DFT results

compound; system; method; remark; result
layer of N atoms adsorbed on Sc/Si-terminated ScSi(010) (lattice constants c < a < b); 1.16 nm² surface supercell; rev-vdW-DF2; "the surface itself rearranges; lies above a mixture of thinner and denser layers in rev-vdW-DF2"; "work function at a coverage of 6.9 per nm² 3.85 eV; q_Bader per adsorbate (average, 6.9 nm⁻²) -1.97 e; work function at a coverage of 8.6 per nm² 4.36 eV; q_Bader per adsorbate (average, 8.6 nm⁻²) -1.97 e"
scission of surface-bound CH3NH into surface-bound CH3 and NH on Mo(110); -; harmonic transition-state theory on RPBE//rev-vdW-DF2; -; "200 °C forward rate constant, log10(k/s⁻¹) -0.1; 300 °C forward rate constant, log10(k/s⁻¹) 2.2; 400 °C forward rate constant, log10(k/s⁻¹) 3.9; log10 k_b (s⁻¹ per site, unit coverages) at 300 °C -8.6"
bare W(110) vs. amorphous Si3N4, NH2 and NH densities 4.3 and 4.3 nm⁻²; "initial uptake of tetrakis(tert-butoxo)hafnium after the inhibitor acetylacetone (enol) (100 Pa; a layer with a one-molecule gap in each cell wherever it stays), precursor partial pressure 10 Pa"; transition-state theory on rev-vdW-DF2//r2SCAN+rVV10 (no better than guessing on published processes); "this method missed its lab check on sticking probabilities; first steps on ideal surfaces, not a film's selectivity; one patch of a glass that a learned potential made; the slab has a lower form; this approach missed its lab check on selectivity; uptake on W(110) is rough"; "log10 of the uptake rate ratio of W(110) to Si3N4 at 150 °C -3.5; log10 of the uptake rate ratio of W(110) to Si3N4 at 250 °C -2.9; log10 of the uptake rate ratio of W(110) to Si3N4 at 350 °C -2.5"
layered hexagonal (held flat) ZnO with Mg on 58.3% of the cation sites; stress-free, one quasi-random Mg28Zn20O48 cell; DFT-PBEsol; not checked against measurements; "unit-cell dimension a 3.468 Å; unit-cell edge c 4.284 Å"